With binary-encounter-Bethe (BEB) theory on Hartree-Fock orbitals with an ωB97M-V threshold, we obtain for gaseous Mo(NH2) (name: amidomolybdenum) (remark: not checked against measurements; Hartree-Fock's electronic state may differ from DFT's; a structure keeps a stray imaginary mode) a Maxwell-averaged electron ionisation rate coefficient ⟨σv⟩ at Te = 2 eV of 1.1e-15 m³/s, a Maxwell-averaged electron ionisation rate coefficient ⟨σv⟩ at Te = 3 eV of 5.3e-15 m³/s, a Maxwell-averaged electron ionisation rate coefficient ⟨σv⟩ at Te = 5 eV of 2.3e-14 m³/s and a Maxwell-averaged electron ionisation rate coefficient ⟨σv⟩ at Te = 10 eV of 8.4e-14 m³/s.
With LAK on r²SCAN geometries, we obtain for InGaZnO4 (R3m) with W on 11.1% of the Ga sites (1.4×10²¹ cm⁻³) (crystal with Ga and Zn in separate layers, periodic array of neutral dopants, at the undoped r2SCAN lattice, site symmetry m, no spin-orbit coupling) (remark: the same calculation in HSE06 missed its lab check; another form is close in energy, and other methods may prefer it) an EF − E_VBM of 3.331 eV, an upward shift of the absorption onset energy of 1.352 eV, an electron conductivity effective mass of 0.485 m_0 and a bare plasma frequency ωp of 1.97 eV.
Calculations on rhombohedral Ir7 La2 (space group R-3m) (relaxed using the r2SCAN functional) with r²SCAN + SOC + Boltzmann transport with a constant mean free path (remark: not checked against measurements) yield a transverse Lorentz-force magnetoresistance Δρ/ρ (mean over three axes, B × MFP = 100 T nm) of 3.3 %, a transverse Lorentz-force magnetoresistance Δρ/ρ (mean over three axes, B × MFP = 1000 T nm) of 92 %, an ordinary (orbital) longitudinal magnetoresistance averaged over three axes at a field–mean-free-path product of 100 T nm of 1.5 % and an ordinary (orbital) longitudinal magnetoresistance averaged over three axes at a field–mean-free-path product of 1000 T nm of 27 %.
With PW6B95-D3(BJ)//ωB97X-D3(BJ), we obtain for the gas-phase oxygen transfer MoO3 + CO → MoO2 + CO2 (remark: the same calculation in ωB97M-V missed its lab check on activation energies; the saddle lies below the separated products; part of the path wasn't followed, so the barrier may be higher) a singlet TS enthalpy at 298 K with respect to the isolated reactants of -53.6 kJ/mol.
With HSE06-D3(BJ)//r²SCAN+rVV10, we obtain for the etch step (*Si)3Si(NH2) + HF(g) → (*Si)2SiF(NH2) + *SiH (HF breaking the Si-Si back bond) on Si(111) with a monolayer of H (one on each outermost Si atom) (lateral cell size: 1.15 nm²) (remark: r2SCAN+rVV10 missed its lab check on barriers) an intrinsic activation barrier (referenced to the adsorbed reactants) of 2.18 eV, an ETS (relative to separated reactants) of 1.66 eV and an Ea (reverse) of 1.87 eV.
Calculations on the first transition state in the aqueous oxidation of the Si-Si bond of SiH(SiH3)2-SiH3 (a cluster model of silicon) by H2O2 with NH3 (3 further explicit waters, etchant at 1 mol/L, its parts already together, multistep oxidation; at this point: Si-O forms) with B3LYP-D4/C-PCM yield a Si–Si distance to the leaving group of 2.346 Å and an imag. freq. (abs. value) of 78 cm-1.
Calculations on the surface reaction NH3_ads → NH2_ads + H_ads on Mo(110) with 4.5 × 10¹⁴ cm⁻² of preadsorbed N(CH3)2 (periodic surface cell of 1.12 square nanometres) with rev-vdW-DF2 (remark: this method missed its lab check on clean surfaces' barriers; the barrier may be too high, as the path starts above the reactants' lowest state; the layer rearranges into a higher form than its reference, and a lower one may exist; any barrier to entering the layer is left out) yield a transition-state energy referenced to the vapour-phase reactant of 0.19 eV.
With ωB97M-V//ωB97X-D3(BJ), we obtain for gaseous InMe(OEt)⁻ (anion of: ethoxo(methyl)indium) a spin multiplicity of the ground state of 1.